Simulation summary

With LDA, we obtain for Ge5Si (space group C2/m) (remark: doubtful: it includes the strain energy of another functional's geometry) a ΔH_f of 0.01 eV per atom.

Calculations on BaPdGa (space group P63/mmc) with HSE06 yield a ΔH_f of -0.66 eV per atom.

Calculations on Pb₄Sn₂Te₃Se₃ (space group #12) with r2SCAN yield a ΔH_f of -0.48 eV per atom.

With PBEsol, we obtain for Ru₂Ni₃Al₅ (space group #65) a ΔH_f of -0.68 eV per atom.

Calculations on SrPd2Si2 (space group I4/mmm) with PBEsol yield a ΔH_f of -0.80 eV per atom.

With r2SCAN, we obtain for MgZr₃Ir₂NiAl₂ (space group #38) a ΔH_f of -0.77 eV per atom.

With r2SCAN+SOC, we obtain for Hf₃Ru₂Ir (space group #123) (remark: doubtful: it includes the strain energy of another functional's geometry) a ΔH_f of -0.90 eV per atom.

Calculations on CaYPt2 (space group Amm2) with optB88-vdW (remark: doubtful: it includes the strain energy of another functional's geometry) yield a ΔH_f of -1.20 eV per atom.

With PET-OMAD-S (machine-learned potential), we obtain for CaCuSn (space group #189) a ΔH_f of -0.41 eV per atom.

Calculations on CuAg₂Ni₃O₆ (space group #12) with PBEsol (remark: doubtful: it relaxed to a cell whose proportions differ from the given one's by over 8%) yield a ΔH_f of -0.68 eV per atom.

With rVV10, we obtain for Ta₄SeS₇ (space group #160) a ΔH_f of -1.08 eV per atom.

Calculations on Mg₃Au₂Ag₂ (space group #166) with LDA (remark: doubtful: it includes the strain energy of another functional's geometry) yield a ΔH_f of -0.41 eV per atom.

Calculations on Ag5Cu4 (space group P-3m1) with PBEsol yield a ΔH_f of 0.09 eV per atom.

With RPA@r2SCAN, we obtain for LiH₃O₂ (space group #12) a ΔH_f of -1.35 eV per atom. Measurements on it find a formation enthalpy of -788 kJ/mol.

With r2SCAN, we obtain for La₃Bi₂Te (space group #71) a ΔH_f of -1.52 eV per atom.

With SevenNet-0 (machine-learned potential), we obtain for Sc4SiSe3 (space group I4/mmm) a ΔH_f of -1.45 eV per atom.

With r2SCAN, we obtain for orthorhombic antiperovskite Sr₃SiO a ΔH_f of -1.50 eV per atom.

With PET-MAD-S 1.6+D3(BJ) (machine-learned potential), we obtain for CsRbI2Cl12 (space group R-3m) a ΔH_f of -0.88 eV per atom.

Calculations on six-layer hexagonal BaRuO₃ with PBEsol yield a ΔH_f of -1.89 eV per atom.

Calculations on Y₃Sn₇ (space group #65) with PET-OMAD-S (machine-learned potential) yield a ΔH_f of -0.64 eV per atom.

With RPA@r2SCAN, we obtain for TiGeO₄ (space group #88) a ΔH_f of -2.43 eV per atom.

Calculations on NaCeSe₂ (space group #166) with HSE06 (remark: doubtful: it includes the strain energy of another functional's geometry) yield a ΔH_f of -2.12 eV per atom.

With PET-OMat-S (machine-learned potential), we obtain for Ru₂Ni₃Pt₅Pd₂ (space group #44) a ΔH_f of -0.01 eV per atom.

With r2SCAN-L, we obtain for YScGa (space group #62) (remark: doubtful: it includes the strain energy of another functional's geometry) a ΔH_f of -0.51 eV per atom.